DFT results

Within r2SCAN meta-GGA, Ag1 Cu4 Ni1 [Amm2] is found to have an energy of formation of 0.1 eV per atom. Within HSE06 hybrid DFT, Ti3Ge [Cmcm] (remark: doubtful: it includes the strain energy of another functional's geometry) is found to have an energy of formation of -0.5 eV per atom. Au2 Bi2 Ce1 La1 Sb2 [Pmm2] (1/1 SL) was studied in PBEsol+D3(BJ) (remark: doubtful: it includes the strain energy of another functional's geometry), where its energy of formation equals -0.7 eV per atom. Within TM, Pb1 Ti2 [Cmcm] (remark: doubtful: it includes the strain energy of another functional's geometry) is found to have an energy of formation of -0.1 eV per atom. Within N12, CuInSeS [P-4] (2 + 2 superlattice) is found to have an energy of formation of -0.4 eV per atom. Within MACE-MPA-0 (machine-learned potential), Co2 Ge1 Si1 Zr1 [Cmmm] (1/1 SL) is found to have an energy of formation of -0.7 eV per atom. La1 Nb1 O4 [Cmc2$_{1}$] was studied in DFT (PBEsol), where its energy of formation equals -3.2 eV per atom. Within DFT (PBEsol), Ba2MgZnN [P4/mmm] is found to have an energy of formation of -0.3 eV per atom.